PET-MAD-S 1.6 (machine-learned potential) gives InGa5PSb5 in P3m1, no. 156 a ΔEf of -0.21 eV atom⁻¹.

DFT (PBEsol) predicts that BaMg2Cu in R3m has a ΔEf of 0.02 eV atom⁻¹.

HSE06 hybrid DFT gives Zr3IrGa5 in P-62m, no. 189 a ΔEf of -0.79 eV atom⁻¹.

BEEF-vdW predicts that Ti4Mo3Cu in Pmmm, no. 47 (remark: doubtful: it includes the strain energy of another functional's geometry) has a ΔEf of -0.08 eV atom⁻¹.

BLYP predicts that CuAl4Si in I41/amd, no. 141 (remark: doubtful: it includes the strain energy of another functional's geometry) has a ΔEf of -0.09 eV atom⁻¹.

LAK gives Nb6MoPt in Pm-3, no. 200 a ΔEf of -0.26 eV atom⁻¹.

PET-OMat-S (machine-learned potential) gives ordered YHf1.5Ti0.5Ir2 in C222, no. 21 a ΔEf of -0.83 eV atom⁻¹.

r2SCAN meta-GGA predicts that ordered Cs0.5K0.5HCl2 in I422, no. 97 has a ΔEf of -1.44 eV atom⁻¹.

r2SCAN meta-GGA gives bismuth tetroxide in C2/c, no. 15 a ΔEf of -1.10 eV atom⁻¹.

DFT (PBEsol) gives Ba2MgAu in P3m1, no. 156 a ΔEf of -0.32 eV atom⁻¹.

DFT (PBEsol) gives Na3O4F in I4/mmm a ΔEf of -1.19 eV atom⁻¹.

WC gives CaBiO3 in R3 (remark: doubtful: it includes the strain energy of another functional's geometry) a ΔEf of -1.89 eV atom⁻¹.

AM05 predicts that Ag2Sb in Fm-3m (remark: doubtful: it includes the strain energy of another functional's geometry) has a ΔEf of 0.13 eV atom⁻¹.

PET-OMAD-S (machine-learned potential) predicts that Al3BP2As2 in Pmm2 has a ΔEf of -0.27 eV atom⁻¹.

PET-MAD-S 1.6 (machine-learned potential) gives AgBSe2 in Cc, no. 9 a ΔEf of -0.14 eV atom⁻¹.

r2SCAN meta-GGA gives BaSr2InO in P4/mmm a ΔEf of -1.42 eV atom⁻¹.

r2SCAN meta-GGA predicts that Sc2RuNi in Fm-3m, no. 225 has a ΔEf of -0.59 eV atom⁻¹.

RPA@r2SCAN gives yttrium selenide fluoride in P4/nmm, no. 129 a ΔEf of -3.15 eV atom⁻¹.

WC predicts that MgLaAg2 in R-3m, no. 166 has a ΔEf of -0.26 eV atom⁻¹.

SevenNet-0+D3(BJ) (machine-learned potential) predicts that Ba3Ti2O7 in I4/mmm, no. 139 has a ΔEf of -3.16 eV atom⁻¹.

r2SCAN meta-GGA gives BeZn3STe3 in R3m a ΔEf of -0.60 eV atom⁻¹.

PET-OMat-S (machine-learned potential) gives LiMgHgSb in F-43m, no. 216 a ΔEf of -0.38 eV atom⁻¹.

r2SCAN meta-GGA gives CaZnAg4 in F-43m, no. 216 a ΔEf of -0.10 eV atom⁻¹.

DFT (PBEsol) predicts that Ti2MnFePt4 in Cmmm, no. 65 has a ΔEf of -0.70 eV atom⁻¹.